Simulation summary

crystal & space group & case & theory & remark & surface energy [J/m²] \\
\hline
PtGaSi & P4/nmm, #129 & (101)-oriented surface, 10.1 Å slab & LDA & doubtful: it includes the strain energy of another functional's geometry & 1.14 \\
Y6NiBr10 & P-1 & (001) surface, 8.3 Å film & MS-B86bl & doubtful: it includes the strain energy of another functional's geometry & 0.03 \\
YScCu & I4mm, #107 & (110)-oriented surface, 11.7 Å slab & r²SCAN & - & 1.12 \\
OsGa$_2$ & Fddd, #70 & (001)-oriented surface, 4.3 Å slab & PET-MAD-S 1.6 (machine-learned potential) & - & 2.03 \\